monoclinic Ag3LaGa2O6 (C2/m) by DFT-HSE06 (remark: doubtful: the cell and its end members may not have kept one structure) → energy of mixing from AgGaO2 and AgLaO2 in the R-3m structure 92.76 meV/atom